Computed values

* CdAlRhO4 (cadmium aluminum rhodium oxide) in P4122, #91: r2SCAN shifted to the HSE06 gap refractive index at long wavelengths 2.14, electronic permittivity 4.57, refractive index at 589 nm 2.21, birefringence at long wavelengths 0.003, birefringence at 589 nm 0.006, Abbe number 21
* Sc2PdGa9 intermetallic in P4/mmm, #123: DFT (r2SCAN) reflectance (450 nm) 70 %, reflectance (550 nm) 70 %, reflectance (633 nm) 70 %, reflectance (650 nm) 70 %
* ScCr2Te4 in C2/m: r2SCAN + spin-orbit coupling magnetic anisotropy constant 0.71 MJ/m³, magnetic anisotropy energy 0.41 meV per magnetic atom, magnetic anisotropy field 4.0 T, magnetic hardness parameter 2.13, bound on the energy product 39 kJ/m³, spin magnetisation 0.44 T
* CsInSnBr4 in I4mm: r2SCAN+rVV10 shifted to the HSE06 gap refractive index at 589 nm (across c) 2.41, refractive index at 589 nm (along c) 2.27